Simulation summary

- SrBa3O3 in #160: r2SCAN orientationally averaged effective hole mass (harmonic average) 0.794 mₑ, maximum zone-centre vibrational frequency of the computational cell 342.2 cm^-1, alloy formation enthalpy from the P-43m parent compounds Ba4O3 and Sr4O3 6.239 meV/atom
- Hg2LiBSe4 in #82: r2SCAN+D3(BJ)-ATM computed band-gap energy 1.11 eV
- HfSc2P2 in #71: r2SCAN density ρ 5.323 g/cm³, mean nearest-neighbour distance 2.563 Å, lattice parameter a 3.655 Å, lattice constant b 5.183 Å, lattice constant c 10.88 Å, average P-site bond length (6 nearest neighbors) 2.573 Å
- CsSnCl3 in I4/mcm: r2SCAN (remark: without LO-TO splitting) highest-frequency Γ mode without LO–TO splitting 239 cm^-1